Computed values

compound, space group, case, theory, remark, result
diamond cubic Si, Fd-3m, "Al on Si's site next to interstitial Fe, charge 0, spin 3/2, about Cs symmetry, nucleus: Si with 4 Si at 2.36 to 2.42 Å and 1 Fe at 2.72 Å, 2.72 Å from the atom with the most spin, mean of 2 alike", DD-PBE0 on HSE06 geometries, -, spin density integrated over the atom's Voronoi cell 0.018 electrons
reaction CdI2(g) → CdI(g) + I(g), -, -, CCSD(T)//ωB97X-D3(BJ), not checked against measurements, BDE(0 K) 2.83 eV
amorphous InGaZnO4, -, "O atom (bonded to 2 In, 1 Ga and 1 Zn at 2.05 to 2.19 Å), defect-free, quenched sample 3", LAK on r2SCAN geometries, such values missed their lab check; a learned potential made the glass, ¹⁷O C_Q -1.29 MHz
threefold-coordinated (sp²) amorphous BN, -, "reaction B-N + HF → B-F + H-N of one molecule with one B-N bond, at the bond with the lowest transition state found", r2SCAN on r2SCAN+rVV10 geometries, "barely checked against measurements; the glass is a bond-switching model; probably about 0.2 eV too low, to judge by coupled cluster on molecules; the molecule may have easier ways to react", ΔE‡ relative to the molecule's lowest minimum beside the bond 0.04 eV
reaction WBr5(g) → WBr4(g) + Br(g), -, -, CCSD(T)//ωB97X-D3(BJ), not checked against measurements, BDE(0 K) 2.00 eV
reaction Ti(Cp)* → Ti* + (Cp)* on Si-terminated TiSi(210) (axes b < c < a), -, -, harmonic transition-state theory on r2SCAN+rVV10//rev-vdW-DF2, the same calculation in rev-vdW-DF2 missed its lab check on barriers; DFT didn't follow the whole path, log10(kf/s⁻¹) at 200 °C -8.5; log10(kf/s⁻¹) at 300 °C -4.7; log10(kf/s⁻¹) at 400 °C -2.1; base-10 logarithm of the per-site reverse rate constant in s⁻¹ at 300 °C and unit coverages 10.3
Ir(C2H5)(CO)3* → Ir(CO)3* + C2H5* on Ir(111), -, -, harmonic transition-state theory on rev-vdW-DF2, "this method missed its lab check on barriers; the barrier may be far too high, as the path may not begin at the reactant's lowest pose", base-10 logarithm of the per-site reverse rate constant in s⁻¹ at 300 °C and unit coverages 0.4
hexagonal lanthanum oxide, "P-3m1, no. 164", "Al(La)-v(O) pair, in its lowest form at each charge", HSE06 hybrid DFT, not checked against measurements, "(2+/+) CTL above the VBM 3.78 eV; pressure dependence of the (+2/+1) level above EV, d(ET − EV)/dP -4 meV/GPa; d(EC − ET)/dp, +2/+1 level 10 meV/GPa"
F in place of one Si atom 3.2 Å below the Si-terminated Mo3Si(110) surface, -, -, rev-vdW-DF2, -, height of F relative to the top atomic plane of the clean surface -3.36 Å; F off-centering distance 0.77 Å; shortest F–Mo distance 2.20 Å; Bader charge of the fluorine atom -0.78 e; largest atomic displacement in the host lattice 0.15 Å
an antiparallel bilayer of CdI2-type PbCl2 on InSe in AbbA BaC stacking, -, "sites lettered from the bottom, anions in capitals, strained to a common lattice", DFT-LDA, not checked against measurements, "spacing of the atomic planes bounding the van der Waals gap 2.817 Å; Δφ (electrostatic potential in vacuum, above minus below) 52.1 mV; rigid-layer shear (C) mode frequency 14.3 cm-1; layer-breathing mode (LBM) frequency for rigid layers 26.2 cm-1"
gaseous AlF3(SMe2)⁺, -, "doublet, in loosely held pieces, cation of: (dimethyl sulfide)trifluoroaluminium", ωB97X-D3(BJ), -, Hirshfeld charge q(Al) 0.89 e; q_Hirshfeld per F atom -0.27 e; Hirshfeld spin population ρ_spin(Al) 0.00; lowest Hirshfeld spin population among the fluorine atoms 0.00; max. Hirshfeld spin on any one F atom 0.02
non-crystalline In–Ga–Zn oxide with [In]:[Ga]:[Zn] = 2:1:1, -, "In atom (bonded to 5 O; 2.98 Å from the defect) at interstitial H (charge +1; as a hydroxyl; nearest metals In at 2.6 Å, In at 2.8 Å, In at 2.8 Å, In at 3.0 Å and Ga at 3.1 Å)", HSE06 on r2SCAN geometries, "such values missed their lab check, which had only other elements; a learned potential made the glass", indium-115 quadrupolar coupling C_Q -202 MHz
an O vacancy with added H near the interface of amorphous HfO2 on amorphous SiO2, -, 1.2 Å into the amorphous HfO2 from interface 1, HISS, one site in one model; shallow levels aren't counted; the passivant doesn't stay bonded at the defect; includes a wider rearrangement of the stack; its rebonding leaves an atom further out short of a bond; its depth differs with its charge, equilibrium charge state for EF = E_VBM of a-HfO2 3 e; thermodynamically stable charge state for EF at the a-HfO2 CBM -1 e
amorphous In-Ga oxide (In:Ga = 1:1), -, "Ga atom (bonded to 4 O; 3.64 Å from the defect) at an O vacancy holding two H (charge +2; as one H on metal and a hydroxyl; the missing O was bonded to 2 In and 1 Ga; nearest metals Ga at 1.9 Å, In at 2.3 Å, In at 2.3 Å, Ga at 3.6 Å and In at 3.7 Å)", LAK on r2SCAN geometries, such values missed their lab check; a learned potential made the glass, ⁷¹Ga NMR quadrupolar coupling parameter C_Q -9.8 MHz
OH-terminated amorphous Al2O3 (7.2 OH nm⁻²), -, "reaction Mo(CO)6 → Mo(CO)5* + CO at a full inhibitor layer of butanoic acid (bound by nPrCOOH + OH* → C4H7O2* + H2O; 4.5 per nm²), 1.11 nm² cell, gas at 10 Pa", transition-state theory on ωB97M-V//r2SCAN+rVV10, "not checked against measurements; a surface atom is drawn up, over an unknown barrier; from a constrained structure, not a true saddle; one patch of a glass that a learned potential made; the slab has a lower form; with estimated vibrations", log10 of the rate constant from the adsorbed state in s⁻¹ at 250 °C -35.9
the aqueous cleavage of the In-N bond of In(OH)2(H2O)-NH2 (a cluster model of InN) by HBr, -, "3 further explicit waters, etchant at 1 mol/L, its parts already together, a path on which the metal first binds the new group", r2SCAN-D4/SMD//B3LYP-D4, "this method missed its lab check; the change with temperature is unreliable; the metal has fewer neighbors than in many solids, so may react far more easily than its film; the metal may hold too few waters; ωB97M-V's barriers on metals are below measured ones", base-10 logarithm of the per-bond Eyring rate in s⁻¹ at 80 °C and a pre-associated etchant concentration of 1 mol L⁻¹ 7.1
C2H5 on the mixed aluminum/rhodium-terminated RhAl (110) surface, -, -, rev-vdW-DF2, this method missed its lab check, formation energy relative to CH4(g) and H2(g) 1.27 eV
loss of F⁻ from AsF5 on gas-phase electron attachment to leave neutral AsF4, -, -, PBE0-D3(BJ)//ωB97X-D3(BJ), not checked against measurements, thermochemical threshold at 0 K 0.86 eV
RhBe, Pm-3m, -, RPBE, not checked against measurements, EPC constant λ 0.357; transport electron-phonon coupling constant λtr 0.474; ωln (log-averaged phonon frequency) 21.3 meV
clean (0001) surface of ruthenium, -, "band of the antisymmetric Ru-O stretch of O bonded to three Ru (2 modes per cell) at the reacting site after the step MoO2Cl2 → MoOCl2* + O*, 1.0 nm² cell", DFT (PBEsol), not checked against measurements; the product may have lower forms, IR intensity per cell with the field normal to the surface 0.0 km/mol
the gas-phase ion-pair formation e⁻ + SiEt2Cl → SiEt2⁺ + Cl⁻ + e⁻, -, -, CCSD(T)//ωB97X-D3(BJ), not checked against measurements, thermochemical threshold at 0 K 7.86 eV
Ag_Si defect 3.5 Å beneath the Ni-terminated (100) surface of δ-Ni2Si, -, axes b < a < c, rev-vdW-DF2, this method missed its lab check on pure metals; the clean slab may be magnetic, "substitutional formation energy E_form (Ag supplied by solid silver, Si removed to solid silicon) 2.74 eV"
a free-standing (010) film of 6 cation layers cut from polar orthorhombic (Pca21) ZrO2, -, "polar axis c, at +3% biaxial strain, bare", one-shot HSE06 on r2SCAN+rVV10 orbitals and geometries, not checked against measurements; it may have no barrier to the lower form; only metastable, "surface formation energy (mean of both faces, relative to the equally strained crystal) 1.62 J/m2; energy with respect to strain-free monoclinic bulk (P21/c) 609.1 meV per cation"
3C-silicon carbide, -, "Sc(C) center, charge +3, Sc relaxed off the site, like an interstitial beside a vacancy, no free-carrier scattering", PBEsol (partly with r2SCAN force constants) + T-matrix and Boltzmann transport, "the same calculation in r2SCAN missed its lab check on dopants that give free carriers; the defect's scattering is probably a little low; rough, as it's largely extrapolated to long waves; from a small supercell, whose images affect the defect strongly", κ_lat(300 K) at a defect concentration of 1×10²¹ cm⁻³ 47.5 W/m-K